Computed values

SiC in P63mc, I1 stacking fault on (0001)
functional: r2SCAN meta-GGA
remark: not checked against measurements
fault energy per unit area: -29.1 mJ/m²
unrelaxed fault energy: -28.0 mJ/m²

InN in P63mc, No. 186, growth-type intrinsic stacking fault (I1) on (0001), 2×10²⁰ e⁻/cm³ in the conduction band
functional: HSE06 on r2SCAN geometries
remark: not checked against measurements
fault energy per unit area: 48.3 mJ/m²

ZnO in P63mc, No. 186, growth-type intrinsic stacking fault (I1) on (0001), εxx = εyy = −2%, with x and y in the plane
functional: LDA on r2SCAN geometries
remark: not checked against measurements
fault energy per unit area: 18.2 mJ/m²

Re in P63/mmc, No. 194, growth-type intrinsic stacking fault (I1) on (0001), 2% biaxial tensile strain in the plane
functional: LDA on r2SCAN geometries
remark: not checked against measurements
fault energy per unit area: 62.6 mJ/m²

GaSb in F-43m, antiphase boundary on (110), under 2% compressive biaxial strain in the plane
functional: r2SCAN meta-GGA
remark: not checked against measurements
fault energy per unit area: 211 mJ/m²

(111) intrinsic stacking fault in a zinc-blende CdTe0.5Se0.5 random alloy, no segregation
functional: r2SCAN meta-GGA
remark: this method missed its lab check
γSF: 4.2 mJ/m²

InP in P63mc, No. 186, IDB* inversion domain boundary on (11-20)
functional: LDA on r2SCAN geometries
remark: not checked against measurements
fault energy per unit area: 219 mJ/m²

Os in P63/mmc, No. 194, (0001) I2 intrinsic stacking fault, 3% tensile strain normal to the plane, including the work done against the constant normal stress
functional: PBEsol on r2SCAN geometries
remark: not checked against measurements
fault energy per unit area: 583 mJ/m²

BN in F-43m, No. 216, ISF lying in the (111) plane
functional: r2SCAN meta-GGA
fault energy per unit area: 208 mJ/m²
unrelaxed fault energy: 224 mJ/m²

GaP in F-43m, No. 216, twinned slab bounded by two (111) twin boundaries three interplanar spacings apart, for the two interfaces together
functional: PBEsol on r2SCAN geometries
remark: not checked against measurements
fault energy per unit area: 32.7 mJ/m²

AlN in P63mc, No. 186, growth-type intrinsic stacking fault (I1) on (0001), 10×10²⁰ e⁻/cm³ in the conduction band
functional: LDA on r2SCAN geometries
remark: not checked against measurements
fault energy per unit area: -34.5 mJ/m²

CdTe in F-43m, No. 216, ISF lying in the (111) plane, 10×10²⁰ e⁻/cm³ in the conduction band
functional: r2SCAN meta-GGA
remark: not checked against measurements
fault energy per unit area: 19.4 mJ/m²

Ti in P63/mmc, I2 stacking fault on (0001), under 3% compressive strain along the plane's normal, counting the work against that constant stress
functional: RPBE on r2SCAN geometries
remark: not checked against measurements
fault energy per unit area: 341 mJ/m²

InSb in F-43m, No. 216, antiphase boundary with (112) as its boundary plane, rigidly shifted along the boundary plane from the ideal structure, averaged over two inequivalent boundaries
functional: PBEsol on r2SCAN geometries
remark: not checked against measurements; the two boundaries charge each other, so it depends on their spacing
fault energy per unit area: 273 mJ/m²

Ge in Fd-3m, No. 227, ISF lying in the (111) plane, p = 2×10²⁰ cm⁻³
functional: LDA on r2SCAN geometries
remark: not checked against measurements
fault energy per unit area: 71.2 mJ/m²

BAs in F-43m, No. 216, coherent twin boundary with (111) as the twin plane, rotation twin, p = 10×10²⁰ cm⁻³
functional: PBEsol on r2SCAN geometries
remark: not checked against measurements
fault energy per unit area: -1.2 mJ/m²

AlAs in F-43m, No. 216, ISF lying in the (111) plane, εxx = εyy = −2%, with x and y in the plane
functional: LDA on r2SCAN geometries
remark: not checked against measurements
fault energy per unit area: 9.6 mJ/m²

Rh in Fm-3m, No. 225, coherent twin boundary with (111) as the twin plane, 3% tensile strain normal to the plane, including the work done against the constant normal stress
functional: RPBE on r2SCAN geometries
remark: not checked against measurements
fault energy per unit area: 83.1 mJ/m²

Be in P63/mmc, No. 194, extrinsic-type stacking fault on the (0001) plane
functional: PBEsol on r2SCAN geometries
remark: not checked against measurements
fault energy per unit area: 785 mJ/m²

InAs in P63mc, inversion domain boundary of the type IDB* on (10-10)
functional: r2SCAN meta-GGA
remark: not checked against measurements
fault energy per unit area: 152 mJ/m²

ZnSe in F-43m, No. 216, ISF lying in the (111) plane, 3% compressive strain normal to the plane, including the work done against the constant normal stress
functional: LDA on r2SCAN geometries
remark: not checked against measurements
fault energy per unit area: 33.3 mJ/m²

CdSe in F-43m, inclusion of four hexagonally stacked layers on (111), both faces together
functional: HSE06 on r2SCAN geometries
remark: not checked against measurements
fault energy per unit area: -1.8 mJ/m²

ZnTe in F-43m, No. 216, laterally shifted antiphase boundary on (110), laterally displaced from the ideal structure
functional: LDA on r2SCAN geometries
remark: not checked against measurements
fault energy per unit area: 417 mJ/m²

AuCu3 in Pm-3m, No. 221, coherent twin boundary with (111) as the twin plane
functional: r2SCAN meta-GGA
remark: not checked against measurements
fault energy per unit area: 30.1 mJ/m²